Task: estimate the WC result for Ni2AuGa (P4/mmm) (remark: doubtful: the average over energy may be far from the value at the Fermi level itself, and can even change the other way).
Answer: density of states within about 0.2 eV of the Fermi level 0.474 states/eV per atom and mean Fermi velocity 2.196 10⁵ m/s